Computed values

Compound & Symmetry & Method & Formation energy per atom [eV atom⁻¹] \\
\hline
Ba2RuH6 & #225 & PBEsol & -0.61 \\